Simulation summary

Ba1 Ga2 Sn2 Sr2 (Immm) / DFT (r2SCAN) / field gradient Vzz (Ba) 3.72 ×10²¹ V/m² / field gradient's asymmetry (Ba) 0.88 / quadrupole coupling size (Ba) 21.2 MHz / highest NQR line (Ba) 11.9 MHz / field gradient Vzz (Sr) -0.87 ×10²¹ V/m² / field gradient's asymmetry (Sr) 0.46
MnRhCuZn (I-4m2) / DFT (r2SCAN) / interband ε2 (3 eV) 15 / interband ε2 (5 eV) 6.5
Ag1 Cu1 Mg1 Pd1 (F$\bar{4}$3m) / DFT (r2SCAN) / permittivity at 633 nm (ε1) -9.6 / permittivity at 633 nm (ε2) 6.5
Cr1 Li2 O14 P4 V1 (P1) / r2SCAN+U / volume 12 Å³/atom